At the r2SCAN level, Sn4Sc3 (#63) shows a reflectivity (450 nm) of 50 %, a reflectivity (550 nm) of 49 %, a reflectivity (633 nm) of 50 % and a reflectivity (650 nm) of 50 %.
At the r2SCAN level, Al2GaZn2 (#12) shows a ΔHf of 0.1 eV atom⁻¹.
According to r2SCAN, LaCu2Au (Cmcm) has an absorptive part of the interband relative permittivity at 3 eV of 11 and an absorptive part of the interband relative permittivity at 5 eV of 6.3.
According to r2SCAN, Ru3CoZr4 (#123) has an absorptive part of the interband relative permittivity at 0.5 eV of 36, an absorptive part of the interband relative permittivity at 0.75 eV of 24, an absorptive part of the interband relative permittivity at 1 eV of 24, an absorptive part of the interband relative permittivity at 1.25 eV of 26, an absorptive part of the interband relative permittivity at 1.5 eV of 25 and an absorptive part of the interband relative permittivity at 2 eV of 21.